Within LDA, tetragonal K2BrI [#123] is found to have an orientationally averaged effective hole mass (harmonic average) of 0.905 m_e, a Hill-averaged shear modulus G_H of 8.16 GPa, a Hill-averaged Young's modulus of 21.19 GPa, an elastic stiffness constant C11 of 28.43 GPa and an elastic stiffness constant C12 of 19.93 GPa.

Within HLE16, tetragonal Pb3MgS4 (lead magnesium sulfide) [#123] (+3% biaxial strain in the (001) plane, other dimensions held) is found to have an orientationally averaged effective hole mass (harmonic average) of 0.270 m_e.

orthorhombic K2CuC2O6 [#43] was studied in GGA-PBEsol (remark: doubtful), where its orientationally averaged effective hole mass (harmonic average) equals 6.414 m_e.

Within rev-vdW-DF2, trigonal NiPt3O8 (nickel platinum oxide) [#164] (+0.75% biaxial strain in the (0001) plane) is found to have an orientationally averaged effective hole mass (harmonic average) of 2.525 m_e, an elastic strain energy of 1.482 meV/atom and an average in-plane stress (tensile positive) of 2.916 GPa.

YHfNO2 [I212121] was studied in MS2, where its orientationally averaged effective hole mass (harmonic average) equals 0.997 m_e.

Sc2Zr2O7 [Fd-3m] was studied in r²SCAN (remark: doubtful), where its orientationally averaged effective hole mass (harmonic average) equals 1.134 m_e.

Within GGA-PBEsol, K2NiF4-type calcium orthogermanate [#139] (-1.5% biaxial strain in the (001) plane) is found to have an orientationally averaged effective hole mass (harmonic average) of 1.222 m_e, an elastic strain energy of 4.466 meV/atom and an average in-plane stress (tensile positive) of -4.128 GPa.

Within GGA-PBEsol, rhombohedral ZnGa2SnO6 (zinc gallium tin oxide) [#146] is found to have an orientationally averaged effective hole mass (harmonic average) of 1.901 m_e.

triclinic CsB3S5 [#1] (-1.5% uniaxial strain along [100]) was studied in optB88-vdW (remark: doubtful), where its orientationally averaged effective hole mass (harmonic average) equals 2.138 m_e.

monoclinic B6As5Sb [#6] (-2% biaxial strain in the (100) plane) was studied in GLLB-SC, where its orientationally averaged effective hole mass (harmonic average) equals 0.241 m_e.

hexagonal barium fluoride [#194] (at 12 GPa) was studied in GGA-PBEsol, where its orientationally averaged effective hole mass (harmonic average) equals 1.888 m_e and its median ħω of optical transitions equals 13.01 eV.

Within LAK, orthorhombic CdAlNO [#26] (on the lattice of ZnAlNO) (remark: doubtful) is found to have an orientationally averaged effective hole mass (harmonic average) of 1.010 m_e.

Within rVV10, CdI2-type nickel dioxide (remark: doubtful: it relaxed to a cell whose proportions differ from the given one's by over 8%) is found to have an orientationally averaged effective hole mass (harmonic average) of 3.305 m_e.

Within optPBE-vdW, monoclinic InAl3P2SbAs [#8] (-2% biaxial strain in the (100) plane) is found to have an orientationally averaged effective hole mass (harmonic average) of 0.247 m_e.

Within r²SCAN, Lu3YO6 [R-3] is found to have an orientationally averaged effective hole mass (harmonic average) of 1.651 m_e.

Within GGA-PBEsol, orthorhombic SrCaPb2S4 (strontium calcium lead sulfide) [#74] (remark: doubtful) is found to have an orientationally averaged effective hole mass (harmonic average) of 0.535 m_e.

Within revTPSS, MgHg2Se3 [Cc] is found to have an orientationally averaged effective hole mass (harmonic average) of 0.140 m_e.

Ge3H12AlN [R3m] was studied in mBJ, where its orientationally averaged effective hole mass (harmonic average) equals 2.829 m_e.

tetragonal Cs5AuO2Te [#123] was studied in LDA (remark: doubtful), where its orientationally averaged effective hole mass (harmonic average) equals 1.534 m_e.

tetragonal CsSrBi intermetallic [#129] was studied in r²SCAN, where its orientationally averaged effective hole mass (harmonic average) equals 1.062 m_e and its median ħω of optical transitions equals 3.421 eV.

monoclinic CdZnTe2 (cadmium zinc telluride) [#6] was studied in r²SCAN, where its orientationally averaged effective hole mass (harmonic average) equals 0.263 m_e.

monoclinic SnPtO4 (tin platinum oxide) [#10] was studied in MS-B86bl (remark: doubtful: the gap is so narrow that the bands may be inverted), where its orientationally averaged effective hole mass (harmonic average) equals 1.698 m_e.

Within r2SCAN+D3(BJ), hexagonal Ga2Al3B3N8 [#187] is found to have an orientationally averaged effective hole mass (harmonic average) of 0.522 m_e and a median ħω of optical transitions of 7.401 eV.

Within r²SCAN, AgAuZnSiSe4 [I-4] (remark: doubtful) is found to have an orientationally averaged effective hole mass (harmonic average) of 0.189 m_e.